ScNa2SbTe4 (P2/m), neutral tellurium antisite on the antimony site, 32-atom supercell | DFT-r2SCAN | calculated maximum gap around the Fermi energy 0.823 eV | calculated HOMO-LUMO gap 0.000 eV
Ta-Mo-Mn compound Ta2MoMn (P4/mmm), substitutional niobium on the tantalum site, 1 in every 16 substituted | SevenNet-l3i5 (machine-learned potential) | energy of substitution 0.14 eV
LiTaO3 (lithium metatantalate) (Cmcm), substitutional molybdenum on the tantalum site, 1 in every 6 substituted | WC (remark: doubtful: it includes the strain energy of another functional's geometry) | energy of substitution 3.12 eV
ordered WSnTe2.5S1.5 (P1) | r2SCAN+rVV10 | polycrystalline P-wave velocity 2.421 km/s | aggregate shear-wave velocity VS 1.263 km/s | Debye characteristic temperature from elastic data 140.9 K
La3FeAl2O9 (lanthanum iron aluminum oxide) (P-3m1), neutral vacancy on the lanthanum sublattice (site 2 of 2), 45-atom supercell | DFT-HSE06 | calculated HOMO-LUMO gap 2.395 eV | cell spin magnetic moment 6 μB | highest spin moment of any atom 1.981 μB
ordered Cd0.8Hg0.2Te (I-4m2) | MACE-MPA-0 (machine-learned potential) | lowest zone-center optical phonon frequency (negative if imaginary) 25.13 cm⁻¹
Ca6TaO8 (calcium tantalum oxide) (I4/mmm), substitutional fluorine on the oxygen site (6-fold site), 1 in every 16 substituted | DFT-r2SCAN | energy of substitution 1.68 eV
In2MnS2Se2 (Cm), substitutional copper on the manganese site, 1 in every 4 substituted | DFT-PBEsol | unit-cell parameter a 6.848 Å | b 3.961 Å | unit-cell edge length c 12.36 Å | average distance from the dopant site to its 5 nearest neighbors 2.482 Å | per-atom volume change ΔV/V0 -0.697 %